{"formula": "ZrAuZn", "sg": "P63/mmc", "xc": "r2SCAN", "formation energy [eV/atom]": -0.5}
{"formula": "CdS4W", "sg": "I41/a", "xc": "r2SCAN", "formation energy [eV/atom]": -0.5}